With r2SCAN meta-GGA, we obtain for HfTi2Nb2C4As in P63/mmc a ΔE_f of -0.93 eV per atom.
With r2SCAN meta-GGA, we obtain for YGaS2 in R-3m a bulk elastic modulus of 47 GPa.
Calculations on the (22-1) surface of LiLa3SnTe3 in Cc with r²SCAN+rVV10 yield a surface energy per unit area of 0.71 J/m^2.
With r2SCAN meta-GGA, we obtain for the (11-23) surface of BaSi4O9 in P-6c2 (remark: perhaps lowered by a distortion) a surface energy per unit area of 1.43 J/m^2.
With r2SCAN meta-GGA, we obtain for Zr3Ir in Pm-3n a ΔE_f of -0.47 eV per atom.
Calculations on U2GeSe in C2/c with r²SCAN+D4 yield an elastic shear modulus of 44 GPa and a Young's modulus E of 110 GPa.
With r²SCAN+rVV10, we obtain for Cd2Pa2O7 in Fd-3m an elastic shear modulus of 40 GPa and a Young's modulus E of 108 GPa.
Calculations on Pd4AgHg3 in P4/mmm with r2SCAN meta-GGA yield a mass density of 13.74 g/cm³, a formation energy ΔE_cp relative to the most competing phases of 11 meV atom⁻¹, a cohesive energy per atom of 2.79 eV per atom and a density of states at the Fermi level of 0.28 per eV per atom.
Calculations on MgIn2HfSe4 in P2/m with r²SCAN+rVV10 yield a ΔE_f of -1.03 eV per atom.
With r2SCAN meta-GGA, we obtain for Ca5In2O6 in R-3m a bulk elastic modulus of 55 GPa.
Calculations on In3Mo2S7 in P-6 with optB86b-vdW yield a volume per atom of 22.7 Å³ per atom.
With HSE06 hybrid DFT, we obtain for La8YGa7O24 in R-3 a ΔE_f of -2.87 eV per atom.
With r2SCAN meta-GGA, we obtain for Ca3TeO6 (calcium orthotellurate) in Ia-3 a magnetization M of 0.00 μB/atom.
With r2SCAN meta-GGA, we obtain for TbRhAl2 in Cmcm a mass density of 6.98 g/cm³, a formation energy ΔE_cp relative to the most competing phases of 21 meV atom⁻¹ and a density of states at the Fermi level of 0.58 per eV per atom.
Calculations on the (110) surface plane of Ga8BiAs7 in F-43m with RPBE yield a DFT (RPBE) adsorption energy for H* of 0.67 eV.
With r2SCAN meta-GGA, we obtain for the (11-20) surface of RbPb26Se26F in R3m a surface energy per unit area of 0.35 J/m^2.